Computed values

Task: estimate the r²SCAN+rVV10 result for Bi2ZrO4Cl2 (P4/mmm).
Answer: magnetic moment per atom 0.00 Bohr magnetons per atom

Q: What does DFT-r2SCAN give for Mg2GaTaO6 (R3)?
A: The effective hole mass m$_h$* along the direction of largest mass is 5.33 mₑ, the separation ΔE between the top valence band and the next lower band at the hole band edge is 0.17 eV, the minimum energy separation to the next conduction band for states near the CBM is 0.88 eV, the minimum VB1–VB2 splitting over states near the VBM is 0.00 eV, the energy separation between the CBM and the opposite-spin conduction band edge is 0.00 eV and the depth of the highest opposite-spin valence state below the valence band maximum is 0.00 eV.